First-principles data

tetragonal ScMgAu₃ (I4mm) by r²SCAN → 300 K resistivity of 8-nm-wide square nanowires calculated with the r²SCAN functional 20.1 μΩ·cm
WB2O6 (Cm) by r²SCAN → E_form -2.4 eV per atom
trigonal Li₂BeO₂ (P3̄m1) by r2SCAN, harmonic → lowest Γ-point optical phonon frequency (r2SCAN, negative if imaginary) -256 cm^-1, highest optical phonon frequency at the Gamma point calculated with r2SCAN without LO/TO splitting 750 cm^-1, softest cell-doubling zone-boundary phonon in r2SCAN (imaginary frequencies given as negative) -341 cm^-1, r²SCAN minimum phonon frequency (negative if imaginary, otherwise set to 0) -341 cm^-1, highest r2SCAN phonon frequency 908 cm^-1
anatase-type SnO2 (I41/amd) by r²SCAN → ε_inf 3.75 [experiment: SnO2 (rutile, P42/mnm): electronic permittivity = 4 (directional average)]
orthorhombic ZnAs₂ (Pna2₁) by HSE → theoretical min. direct gap 1.86 eV [experiment: ZnAs2 (P21/c): band gap = 0.9 eV (298 K)]
rhombohedral NaNbTe₂ (R3m) by an independent-particle absorption spectrum (r2SCAN+rVV10, shifted to G0W0's gap) → theoretical offset of the absorption edge above Eg 0.37 eV
monoclinic MgGa₂I₄ (C2/m) by r²SCAN → ε_inf 5.89
trigonal LaAgO₂ (P3m1) by r²SCAN → net magnetization 0.0 μB per atom